Computed values

Within RPBE//rev-vdW-DF2, the dissociation of adsorbed CH<sub>3</sub> into adsorbed CH<sub>2</sub> and H on Rh(111) (remark: not checked against measurements) is found to have a reaction energy (each species adsorbed separately) of -0.14 eV.